Crystal	Space group	Case	Method	Density of states within about 0.2 eV of the Fermi energy [states/eV per atom]
CoNi2Al2	-	film with its surfaces parallel to the (001) planes, thickness ≈ 7 Å, indices referred to the ordered cell, Pt substituted for the outermost Ni	r2SCAN meta-GGA	0.346
Mg3PtAl3Ge2(10-10) surface	P-62m	slab thickness = 11.7 Å	DFT-LDA	0.232